First-principles data

crystal & space group & functional & result \\
\hline
RuCeH$_5$ & #71 & DFT (r2SCAN) & worst-axis resistivity scaling figure of merit ρ$_0$ × λ 383 ×10⁻¹⁶ Ω m²; transport spin polarisation 38 % \\
Nb12RuAu3 & Pmmm & DFT (r2SCAN) & worst-axis resistivity scaling figure of merit ρ$_0$ × λ 18.2 ×10⁻¹⁶ Ω m² \\
Sn$_6$InNi$_4$ & #121 & DFT (r2SCAN) & worst-axis resistivity scaling figure of merit ρ$_0$ × λ 14.9 ×10⁻¹⁶ Ω m² \\
Y2MgIr4Si3 & P-4m2 & DFT (r2SCAN) & worst-axis resistivity scaling figure of merit ρ$_0$ × λ 17.1 ×10⁻¹⁶ Ω m² \\